Computed values

[HSE06] ZnNi8Si2 [Immm, #71], (001) facet, 15.8 Å thick (remark: doubtful: it includes the strain energy of another functional's geometry): surface energy = 2.3 J m⁻²
[WC] NbSi [P213, #198], (001) facet, 10.0 Å thick (remark: doubtful: it includes the strain energy of another functional's geometry): surface energy = 2.1 J m⁻²
[vdW-DF3-opt1] Ga2Cu2ScMg [P-3m1, #164], (11-20) facet, 6.4 Å thick (remark: doubtful: it includes the strain energy of another functional's geometry): surface energy = 1.6 J m⁻²
[r²SCAN+SOC] LaCaS2 [P4/mmm, #123], (110) facet, 14.3 Å thick: surface energy = 0.6 J m⁻²
[PBEsol] ScLa4Mg3 [P4/mmm, #123], (110) facet, 5.5 Å thick: surface energy = 0.9 J m⁻²
[MS1] Pt2GaSi [P21/m], (001) surface, 18.7 Å film (remark: doubtful: it includes the strain energy of another functional's geometry): surface energy = 1.4 J m⁻²
[PBEsol] Ir3B2 [Fdd2, #43], (010) facet, 9.0 Å thick: surface energy = 3.0 J m⁻²
[PBEsol] VTi [P4/nmm, #129], (001) facet, 6.4 Å thick: surface energy = 1.5 J m⁻²
[PBEsol] ZnO2 [Pa-3, #205], (110) facet, 6.9 Å thick: surface energy = 1.3 J m⁻²
[PET-OMAD-S (machine-learned potential)] ZnHg2Te3 [P3m1, #156], (11-20) facet, 6.7 Å thick: surface energy = 0.2 J m⁻²
[LDA] AlCuNi [Cmcm, #63], (010) facet, 11.7 Å thick (remark: doubtful: it includes the strain energy of another functional's geometry): surface energy = 2.2 J m⁻²
[mBEEF] RuPu [Pm-3m, #221], (110) facet, 9.4 Å thick (remark: doubtful: it includes the strain energy of another functional's geometry): surface energy = 1.0 J m⁻²
[PET-OMat-S (machine-learned potential)] Sn3HgSbAs [P21/m, #11], (100) facet, 8.7 Å thick: surface energy = 0.2 J m⁻²
[r²SCAN+SOC] Mo2VB2 [P4/mbm, #127], (101) facet, 6.9 Å thick (remark: doubtful: it includes the strain energy of another functional's geometry): surface energy = 3.7 J m⁻²
[EAM (force field)] CuAg5 [P4/mmm, #123], (110) facet, 8.1 Å thick: surface energy = 1.0 J m⁻²
[LDA] Cu2V [P6/mmm, #191], (11-20) facet, 8.3 Å thick (remark: doubtful: it includes the strain energy of another functional's geometry): surface energy = 2.6 J m⁻²
[LDA] PtAuAg2 [C2/m], (010) surface, 8.5 Å film (remark: doubtful: it includes the strain energy of another functional's geometry): surface energy = 1.8 J m⁻²
[LDA] Sn4Cu2Pd [R-3m, #166], (10-11) facet, 11.0 Å thick: surface energy = 1.0 J m⁻²
[LDA] CrW [P4/nmm, #129], (001) facet, 6.0 Å thick (remark: doubtful: it includes the strain energy of another functional's geometry): surface energy = 4.1 J m⁻²
[EAM (force field)] WCo [R-3m], (11-20) surface, 4.0 Å film: surface energy = 2.5 J m⁻²
[PBEsol] Ni4Cu3Al [I4/mmm], (100) surface, 9.0 Å film: surface energy = 2.3 J m⁻²
[HSE06] Rb4BeP2 [R-3m], (11-20) surface, 8.6 Å film: surface energy = 0.3 J m⁻²
[PBEsol] GaInYLa [F-43m, #216], (110) facet, 10.5 Å thick: surface energy = 1.0 J m⁻²
[PBEsol] ScAg8 [I4/mmm], (110) surface, 12.2 Å film: surface energy = 1.0 J m⁻²